1. Sn substituting on the Cu site at the (211) twin interface in the θ phase CuAl2, area per solute atom of 0.74 nm²: RPBE (remark: not checked against measurements; a lower, rearranged form isn't counted) E_seg at the most stable segregation site, relative to a substitutional site in bulk CuAl2 (negative if bound) -0.32 eV